First-principles data

Q: What does DFT (r2SCAN) give for In3PdY (space group No. 62)?
A: The ρλ figure of merit along the worst transport axis is 45.7 ×10⁻¹⁶ Ω m².

Task: estimate the DFT (r2SCAN) result for IrRh9Ni2 (space group No. 123).
Answer: ρλ figure of merit along the worst transport axis 16.0 ×10⁻¹⁶ Ω m²

Q: What does DFT (r2SCAN) give for InIr2La5 (space group No. 140)?
A: The ρλ figure of merit along the worst transport axis is 36.2 ×10⁻¹⁶ Ω m² and the transport spin polarization P_t is 4 %.

Q: What does r2SCAN+rVV10 give for ordered La2AsTe0.5S0.5 (space group No. 74)?
A: The ρλ figure of merit along the worst transport axis is 26.9 ×10⁻¹⁶ Ω m².